Simulation summary

Within DFT (PBEsol), tetragonal SrNi2Si2 (I4/mmm) is found to have a DOS near E_F (about ±0.2 eV) of 0.611 states/eV per atom, a shear modulus (VRH average) of 54.45 GPa, a Young's modulus (Voigt–Reuss–Hill average) of 136.0 GPa, an elastic modulus C11 of 196.8 GPa, an elastic modulus C12 of 44.21 GPa and an elastic modulus C13 of 61.22 GPa.
Within rSCAN, tetragonal NbPt (P4/nmm) is found to have a DOS near E_F (about ±0.2 eV) of 0.611 states/eV per atom and a mean Fermi speed of 4.943 10⁵ m/s.
Within r²SCAN+SOC, LuZrGe4 (Pm) is found to have a DOS near E_F (about ±0.2 eV) of 0.270 states/eV per atom.
tetragonal WAgGa (P4/nmm) was studied in vdW-DF2, where its DOS near E_F (about ±0.2 eV) equals 0.264 states/eV per atom.